Calculated properties

lead titanate (No. 38) | hybrid DFT (HSE06) | calculated VBM–CBM gap 3.06 eV